formula, system, functional, remark, substrate work function before coating [eV]
(0001) face of bare cobalt, "ordered monolayer of the carboxylic acid C12H24O3 (R-COOH → RCOO* + ½ H2, R = 11-hydroxyundecyl), 1-molecule cell, 3.81 molecules/nm²", optB88-vdW on rev-vdW-DF2 geometries, not checked against measurements; noisy by about 0.05 eV, 5.23
(110) face of bare niobium, "ordered monolayer of the phosphonic acid C12H27O3P (R-PO(OH)2 → RPO3H* + ½ H2, R = dodecyl), 2-molecule cell, 3.72 molecules/nm²", optB88-vdW on rev-vdW-DF2 geometries, not checked against measurements; noisy by about 0.05 eV, 4.71
clean RuO2(110) surface, "ordered monolayer of the sulfonic acid C6H6O3S (R-SO3H → RSO3* + H*, R = phenyl, H* on a surface anion), 2-molecule cell, 3.4 molecules/nm²", BEEF-vdW on rev-vdW-DF2 geometries, not checked against measurements; r2SCAN+rVV10's magnetism here may be an artefact, 5.78
(110) face of bare copper, "ordered monolayer of the carboxylic acid C7H6O2 (R-COOH → RCOO* + ½ H2, R = phenyl), 1-molecule cell, 3.72 molecules/nm²", rev-vdW-DF2, not checked against measurements, 4.74